{"compound": "Al2Sc2YN5", "space_group": "R3m", "system": "-2% biaxial strain in the (0001) plane", "method": "GGA-PBEsol", "volume [Å³ per atom]": 10.3}
{"compound": "2H-WS2", "space_group": "P63/mmc", "system": "+2.4% shear strain between [1-100] and [0001]", "experiment": "unstrained WS2 (P63/mmc): band gap = 1.35 eV (indirect)", "method": "LDA+SOC", "calculated band gap [eV]": 1.00}
{"compound": "CrFe2Pd", "space_group": "Fm-3m", "method": "LDA (VWN)", "remark": "not the ground state; doubtful", "density of states within about 0.2 eV of the Fermi level [states/eV per atom]": 1.877, "mean Fermi velocity [10⁵ m/s]": 1.755, "spin polarisation near the Fermi level [%]": -36.11, "largest spin moment on one atom [μB]": 1.884}
{"compound": "K2H2Te", "space_group": "C2/c", "method": "GGA-PBEsol", "energy of formation [eV per atom]": -0.61}